r²SCAN run on Be2GaO2(BO3) (Imma), (100) surface plane finished: surface energy = 0.98 J/m2
r²SCAN run on InAlS3 (P61), (0001) surface (remark: perhaps lowered by a distortion) finished: surface energy = 0.56 J/m2
GGA-PBEsol run on Ti2ReSi (122) (Ama2) finished: surface energy = 2.44 J/m2
r²SCAN run on Cd6InSb4I3 (11-20) (R3) finished: surface energy = 0.25 J/m2
r2SCAN+rVV10 run on U8VMo2Tc (011) (Imm2) finished: surface energy = 2.62 J/m2
r²SCAN run on RuRh3Al4 (321) (Im-3m) finished: surface energy = 2.66 J/m2
r²SCAN run on GaAlF4 (11-1) (Cc) finished: surface energy = 0.71 J/m2
r²SCAN run on AgGaSi2As2P2 (C2), (101) surface (remark: may be polar) finished: surface energy = 0.71 J/m2
GGA-PBEsol run on YCo2B2 (105) (I4/mmm), spin polarisation off finished: surface energy = 2.41 J/m2
r²SCAN run on orthorhombic tin selenide (110) (Pnma) finished: surface energy = 0.27 J/m2
r²SCAN run on Mo2MnB2 (210) (P4/mbm) finished: surface energy = 3.23 J/m2
r²SCAN run on Mg2Zr2(TeO6)(BO3)2 (C2), (112) surface (remark: may be polar) finished: surface energy = 1.35 J/m2
r²SCAN run on Sc7Ti2TaN10 (-221) (P-1) finished: surface energy = 1.44 J/m2
r2SCAN+U run on iron(III) fluoride (100) (Pm-3m) finished: surface energy = 0.69 J/m2
r²SCAN run on SiO2 (Immm), (011) surface (remark: may be polar) finished: surface energy = 0.77 J/m2; vs measured: SiO2 (amorphous): mean surface energy 0.26 J/m² (296 K, total surface energy (enthalpy), heat of solution)
r²SCAN run on Ca2Mg2Cu3Zn12 (01-12) (R-3m) finished: surface energy = 1.10 J/m2
r²SCAN run on KGa3Al2SnP6 (0001) (P3m1) (remark: may be polar) finished: surface energy = 0.64 J/m2
r²SCAN run on β-HfB2O5 (10-2) finished: surface energy = 1.29 J/m2
r2SCAN+rVV10 run on Na2Ca2N (P-3m1), (01-13) surface finished: surface energy = 0.49 J/m2
r²SCAN run on Ba2Te7O16 (001) (C2) finished: surface energy = 0.41 J/m2
r²SCAN run on Pb3Bi4O9 (11-20) (R3) finished: surface energy = 0.22 J/m2
r²SCAN run on Pd2Cu11Zn7 (001) (I4/mmm), another termination finished: surface energy = 1.48 J/m2
r²SCAN run on CrTc2C2 (10-11) (P63/mmc), spin polarisation off finished: surface energy = 3.27 J/m2
r²SCAN run on Zr3Zn3N (111) (Fd-3m) finished: surface energy = 1.80 J/m2
r²SCAN run on CuB4As3S2 (118) (I-4m2) finished: surface energy = 1.03 J/m2
r²SCAN run on Zr4Ni4GaGe2As (111) (I-42m), spin polarisation off (remark: may be polar) finished: surface energy = 2.20 J/m2
r2SCAN+rVV10 run on Mg2CdTe3 (010) (Imm2) finished: surface energy = 0.42 J/m2
r²SCAN run on Rh2Te (101) (I4/mmm) finished: surface energy = 1.00 J/m2
r2SCAN+rVV10 run on CrH2 (R-3m), (0001) surface finished: surface energy = 0.49 J/m2
r2SCAN+rVV10 run on PbSn3O8 (100) (P2) finished: surface energy = 1.87 J/m2
r2SCAN+rVV10 run on KCdGaAs2 (010) (Pnma) finished: surface energy = 0.51 J/m2
r²SCAN run on CaPbLuTaO6 (110) (P21) finished: surface energy = 1.02 J/m2